Computed values

[TPSS] TaTiTe4 (P-3m1, trigonal), Mn_Ti defect, 1-in-4 replacement: electronic density of states near the Fermi level (within about 0.4 eV) = 0.571 states/eV per atom, spin polarisation near the Fermi level = 0.48 %, M_tot per cell = 2.52 μB, largest on-site spin moment = 2.998 μB
[DFT-r2SCAN] zinc-blende GaBi (F-43m), neutral Cu interstitial, 32-atom cell, Ga-rich: ΔE_f = 1.34 eV
[PET-OMAD-S (machine-learned potential)] Si4GeC3 (P-43m, cubic): polycrystalline shear wave velocity = 5.376 km/s, Debye temperature from elastic constants = 760.9 K
[DFT (LDA)] L12 LiAu3(1 1 1) surface, t_film = 4.6 Å (remark: doubtful): electronic density of states near the Fermi level (within about 0.2 eV) = 0.259 states/eV per atom
[HSEsol] AgLiF2(1 1 0) surface (Pmn21, orthorhombic), t_film = 8.5 Å: calculated direct gap E_g,dir = 3.234 eV
[DFT-r2SCAN] ordered Ge0.5Si2.5N4 (I-4, tetragonal), Al_Si defect (site 2 of 2), 1-in-20 replacement: unit-cell parameter a = 6.500 Å, cell length c = 6.559 Å, average bond length at the dopant site (4 nearest neighbors) = 1.873 Å, change in average atomic volume = 0.738 %
[DFT-PBEsol] Lu4S5O (C2, monoclinic): m_h* (harmonic average over directions) = 0.937 m_e, isotropic shear modulus μ (Hill approximation) = 30.69 GPa, aggregate Young's modulus Y (VRH) = 82.25 GPa, largest normal-mode wavenumber at the simulation cell's Brillouin-zone center = 409.6 cm^-1, enthalpy of mixing ΔH_mix from the R-3c end members Lu2S3 and Lu2O3 = 67.83 meV atom⁻¹, Voigt-Reuss-Hill Poisson ratio ν_VRH = 0.340
[PBE0] SnCs2Br2I4 (I4/mmm, tetragonal), Cl_Br defect, 1-in-8 replacement: calculated energy separation between the highest filled and lowest empty states = 2.000 eV